r2SCAN on PBEsol geometries gives Ti48W12N40 as a non-crystalline solid (amorphized by a melt-quench cycle) (remark: a learned potential made the glass) a rough share of the projected density of states at the Fermi level (on Ti) of 75 %, a rough share of the projected density of states at the Fermi level (on W) of 19 % and a rough share of the projected density of states at the Fermi level (on N) of 6 %. DFT (LDA) gives a bilayer of H-MoSeTe (Se-Mo-Te from the bottom) in AbA BaB stacking (sites labeled bottom to top, uppercase for anions and lowercase for cations) (remark: not checked against measurements) an interlayer spacing between the facing atomic planes of 3.154 Å, an electrostatic potential step (vacuum above minus below) of 1259.1 mV, an interlayer shear mode of rigid layers of 20.2 cm-1 and an interlayer breathing mode of rigid layers of 30.7 cm-1. DD-r2SCAN gives S on O's site next to a vacancy of O in wurtzite ZnO (space group P63mc) (net spin 0 μB at charge +2 and 1 μB at charge +1, in a metastable form at charge +1) (remark: one charge is never the lowest (negative U)) a transition level above valence band (+2/+1) of 2.44 eV and a transition level below conduction band (+2/+1) of 0.91 eV. rev-vdW-DF2 gives the reaction TaF5* → TaF4* + F* on Si-terminated TaSi2(10-12) precovered with 15.7 Si per nm² (1.53 nm² cell) (remark: this method puts whole depositions too far uphill; the surface itself rearranges; the layer rearranges into a lower form than its reference; an adsorbed state may be short-lived; the layer has a lower arrangement that the search missed; the layer is metastable) a reaction energy (each species adsorbed separately) of -0.09 eV. harmonic transition-state theory on RPBE//rev-vdW-DF2 gives the reaction AlH3(N(CH3)3)* → AlH2(N(CH3)3)* + H* on Al/Sc-terminated Al3Sc(111) precovered with 2.5 Me-amd per nm² (2.03 nm² cell, Me-amd: N,N'-dimethylacetamidinate) (remark: the layer rearranges into a higher form than its reference, and a lower one may exist; it may split as it lands; may be too fast, as any rise to the separated fragments isn't counted; the reactant is unbound in this method, so this means little) a log10 of the forward rate constant in s⁻¹ (200 °C) of 11.1, a log10 of the forward rate constant in s⁻¹ (300 °C) of 11.4 and a log10 of the forward rate constant in s⁻¹ (400 °C) of 11.6. DFT-r2SCAN predicts that wurtzite AlN with Zn on 16.7% of the cation sites and Ti on 16.7% of the cation sites ((0001) film at 0% biaxial strain, one quasi-random Al32Zn8Ti8N48 cell, uniform polarization reversal through the layered hexagonal structure) (remark: the same calculation in r2SCAN+rVV10 missed its lab check; real films switch at far lower fields) has an intrinsic coercive field from the path's steepest slope (forward) of 29.0 MV/cm and an intrinsic coercive field from the path's steepest slope (backward) of 28.1 MV/cm. r2SCAN on HSE06 geometries predicts that the Li_Zn-Zn_Ga associate in IGZO (space group P2/m, No. 10) (Ga and Zn ordered in rows, charge +1, spin 3/2, about C1 symmetry, nucleus: O with 1 Ga at 1.93 Å and 2 Zn at 2.06 to 2.08 Å, 5.87 Å from the atom with the most spin) (remark: in a test radical the isotropic part was over 25% off the all-electron value) has an isotropic ¹⁷O hyperfine coupling a of -21.6 MHz and an axial ¹⁷O hyperfine coupling b (A∥ = a + 2b) of -25.6 MHz. r2SCAN+rVV10//rev-vdW-DF2 predicts that SiH2I2 adsorbed on Si-terminated NbSi2(10-12) precovered with 9.1 Cl per nm² (1.53 nm² cell) (remark: the same calculation in rev-vdW-DF2 missed its lab check on clean surfaces; the surface itself rearranges; the layer rearranges into a lower form than its reference; it may split as it lands; the layer has a lower arrangement that the search missed; the search may have missed a lower arrangement of the layer; may include a further rebuilding of the surface) has an adsorption energy (negative if bound) of -0.39 eV. LAK + Landauer transport predicts that Zn-decorated Σ27 (115)[1-10] STGB in face-centered cubic Cu (substituted for Cu, areal solute concentration 3.01 atoms/nm²) (remark: the same calculation in r2SCAN missed its lab check on pure metals' clean boundaries; may depend on the cell's size; may not be converged; the boundary changed form in its last relaxation) has a specific resistance added to the clean boundary's of 0.019 fΩ m², a specific resistance of 0.143 fΩ m², a mean electron reflection probability of 13.9 % and a Landauer conductance per area of 0.9702 ×10¹⁵ S/m². TASK on r2SCAN geometries gives GaAlAs2:Mg (P-4m2, [Mg] = 3.4×10²⁰ cm⁻³, 3.12% of Ga sites) (ordered alloy supercell, periodic charge-neutral doping, pristine r2SCAN lattice constants, SOC not included) (remark: not checked against measurements) a shift on doping of the lowest level into which the conduction band edge splits of 0.024 eV, a spectral weight of the lowest level into which the conduction band edge splits of 50 %, a shift on doping of the second-lowest level into which the conduction band edge splits of 0.073 eV and a spectral weight of the second-lowest level into which the conduction band edge splits of 41 %. DFT-r2SCAN gives the S_N-v_B associate in cubic boron nitride (lowest-energy configuration for each charge state) (remark: not checked against measurements) a relaxation volume (charge -1, Fermi level at the valence band top) of 6.6 Å³, a relaxation volume (charge -1, Fermi level at the conduction band bottom) of 6.1 Å³, a slope of the formation energy with tensile biaxial strain in the (001) plane (charge -1, Fermi level at the valence band top) of -255 meV/%, a slope of the formation energy with tensile strain under uniaxial stress along [110] (charge -1, Fermi level at the valence band top, minimum over orientations) of -227 meV/% and a slope of the formation energy with tensile strain under uniaxial stress along [110] (charge -1, Fermi level at the valence band top, maximum over orientations) of -30 meV/%. rev-vdW-DF2 predicts that the reaction Ir(MeCp)(cod)* → Ir(MeCp)* + cod* on Ir(111) precovered with 5.0 O per nm² (1.61 nm² cell, cod: 1,5-cyclooctadiene) (remark: this method missed its lab check on clean surfaces' barriers; the barrier may be too high, as the path starts above the reactants' lowest state; DFT didn't follow the whole path) has an activation barrier from the adsorbed reactant of 2.27 eV and an energy of the transition state relative to the gas-phase reactant of 0.77 eV. RPBE on r2SCAN geometries predicts that Y migration by the vacancy mechanism in RuSi (space group Pm-3m) (on Si's site, paired with a vacancy of Si) (remark: not checked against measurements; activation energies built on it missed their lab check) has a migration barrier (in all three dimensions) of 2.36 eV and a top of the highest hop in which the guest moves (above the lowest guest-vacancy pair) of 2.36 eV. DD-r2SCAN + one-dimensional multiphonon theory with HSE06 coupling predicts that a pair made of a substitutional Cl impurity at the C site and a substitutional vanadium impurity at the Si site in 4H-silicon carbide (space group P63mc, No. 186) (on the quasi-cubic site of C and the quasi-cubic site of Si, net spin 1 μB at charge +3 and 2 μB at charge +2) (remark: other routes probably dominate; the repulsion is overstated; such values missed their lab check badly, and real capture can be far faster) has a direct multiphonon capture cross-section at 300 K (hole capture at charge +2) of 3.4e-22 cm². r2SCAN molecular dynamics predicts that the recoil ejection of Cl from the surface of reconstructed clean m-HfO2(001) surface, subsequently with O exchanged for 2 Cl (2.8 per nm²) (Cl knocked outward at 0° to the surface normal, starting 2.26 Å below the highest atom, 3 Cl-Hf bonds to the substrate, 1.06 nm² supercell at 0 K) (remark: not checked against measurements; the fragment may still share charge with the slab where its flight was stopped) has a threshold recoil energy of 7.31 eV and a ratio of the threshold recoil energy to the frozen-atom removal energy of 1.27. LAK on r2SCAN geometries gives an O atom (bonded to 2 In and 1 Ga; 3.45 Å from the defect) at an O vacancy with one H 2.8 Å away (charge -1; as H on metal; the missing O was bonded to 3 In; the metals nearest to the vacant site are In at 1.9 Å, In at 2.0 Å, In at 2.5 Å, In at 3.1 Å and In at 3.2 Å) in amorphous In-Ga-Zn-O (In:Ga:Zn = 4:2:3) (remark: such values missed their lab check; a learned potential made the glass; metals trap two of the electrons, and in HSE06 such forms are almost never as stable as charge +1) a quadrupole coupling C_Q of ¹⁷O of 4.77 MHz.